crystal  symmetry  functional  remark  energy of mixing from InAl3P3Sb and InGa3P3Sb in the R3m structure [meV/atom]
In2AlGa5P6Sb2  Pm  r2SCAN  -  15.39
GaAl₅In₂P₆Sb₂  Pm  HSE06  doubtful: it includes the strain energy of another functional's geometry  -11.26